thermal ALD of CoSi on Co/Si-terminated CoSi(100) from CoCp(CO)2, then Si2H6, doses: 10 Pa for 2 s then 100 Pa for 10 s, with 5 s purges by a mean-field microkinetic model on r2SCAN+rVV10//rev-vdW-DF2 (worse than guessing on published processes) (remark: this model missed its lab check; growth from the precursor alone may be false; the model has no sink for the precursor's carbon, so any that stays limits growth; the slab's lower magnetic state isn't used; no growth of CoSi, with solid SiC favoured; that may be false, as this functional puts deposition too far uphill; not yet steady) => net Co loading per cycle at T = 400 °C 0.00 atoms/nm², net Si loading per cycle at T = 400 °C 0.0061 atoms/nm²
thermal ALD of CoSi2 on Si-terminated CoSi2(111) from Co(EtCp)2, then SiH4, then H2, doses: 10 Pa for 2 s then 100 Pa for 10 s then 100 Pa for 10 s, with 5 s purges by a mean-field microkinetic model on optB88-vdW//rev-vdW-DF2 (worse than guessing on published processes) (remark: this model missed its lab check; growth from the precursor alone may be false; the model has no sink for the precursor's carbon, so any that stays limits growth; unlimited, CVD-like growth from an endless supply of gas, with solid C favoured) => net Co loading per cycle at T = 300 °C 0.25 atoms/nm², net Si loading per cycle at T = 300 °C 0.51 atoms/nm²